DFT results

compound; system; functional; remark; result
Zn diffusion along the Σ9 (221)[1-10] symmetric tilt grain boundary in fcc Cu; -; r²SCAN; this method missed its lab check; "diffusion activation energy along [1-10], including any defect formation 0.94 eV; diffusion activation energy along [11-4], including any defect formation 0.97 eV; activation energy in the easiest direction minus the bulk value -0.97 eV; ΔQ + E_seg for the direction of lowest activation energy, with ΔQ = Qgb − Q_bulk -1.02 eV"
Al self-diffusion along the Σ11 (332)[1-10] symmetric tilt grain boundary in fcc Al; -; RPBE; the same calculation in r2SCAN missed its lab check; "diffusion activation energy along [1-10], including any defect formation 0.74 eV; diffusion activation energy along [11-3], including any defect formation 1.01 eV"
Al self-diffusion along the coherent interface of Al(111) with Ti-terminated TiN(111); matched at 1:1 surface cells, rotated by 0°, TiN strained by -5.6% and -5.6%; r²SCAN; "this method missed its lab check; an idealized interface"; "diffusion activation energy along [-101], including any defect formation 1.52 eV; diffusion activation energy along [1-21], including any defect formation 1.52 eV"
intergranular diffusion of Re along the Σ5 (210)[001] symmetrical tilt boundary in fcc Ir; -; RPBE; the same calculation in r2SCAN missed its lab check; "diffusion activation energy along [001], including any defect formation 3.00 eV; diffusion activation energy along [1-20], including any defect formation 3.05 eV"
H diffusion in bulk Ru; -; RPBE; the same calculation in r2SCAN missed its lab check; Ea (diffusion, incl. any defect formation) 0.49 eV
in-plane diffusion of C in the Σ3 (112)/[1-10] symmetric tilt GB of BCC Mo; -; RPBE; the same calculation in r2SCAN missed its lab check; "diffusion activation energy along [1-10], including any defect formation 1.88 eV; diffusion activation energy along [11-1], including any defect formation 2.09 eV; activation energy in the easiest direction minus the bulk value 0.64 eV; ΔQ + E_seg for the direction of lowest activation energy, with ΔQ = Qgb − Q_bulk -0.60 eV"
O in fcc Rh: grain-boundary diffusion, Σ9 (114)[1-10] symmetric tilt; -; r²SCAN; this method missed its lab check; "diffusion activation energy along [1-10], including any defect formation 1.03 eV; diffusion activation energy along [22-1], including any defect formation 1.88 eV; activation energy in the easiest direction minus the bulk value -0.49 eV; ΔQ + E_seg for the direction of lowest activation energy, with ΔQ = Qgb − Q_bulk -1.73 eV"
intergranular diffusion of Ag along the Σ5 (310)[001] symmetrical tilt boundary in fcc Au; -; r²SCAN; this method missed its lab check; diffusion activation energy along [001], including any defect formation 0.70 eV